First-principles data

compound; case; method; remark; Arrhenius activation energy of desorption of the gaseous product (250 °C) [eV]; log10 of the rate constant of desorption of the gaseous product in s⁻¹ (250 °C)
amorphous HfO2 with 6.7 OH per nm²; reaction OH* + BuPO3H2 → O2P(OH)Bu* + H2O (BuPO3H2 = butylphosphonic acid), 1.19 nm² cell, gas at 10 Pa; transition-state theory on HSE06-D3(BJ)//r2SCAN+rVV10; "not checked against measurements; one patch of a glass that a learned potential made; with estimated vibrations"; 0.45; 12.7